formula	system	functional	remark	result
antimony substituted on an Si site at the coincidence interface of Pnma NiSi(010) with bilayer graphene	1 solute per 1.13 nm², 4:21 surface-cell coincidence, twist 12.6°, graphene strain 2.4% and 1%	rev-vdW-DF2	not checked against measurements; an idealized interface, with no sites tried inside the graphene	impurity segregation energy at the most favourable site with respect to a substitutional lattice site in bulk NiSi (negative = exothermic) -2.13 eV
MnP-type NiSi with Sn substituted on Ni sites at the (011) twin boundary	on the Ni site under the strongest compression, 1 solute/0.66 nm²	DFT-r2SCAN	not checked against measurements	energy of the segregated solute minus that of the solute on a substitutional site in bulk NiSi -0.16 eV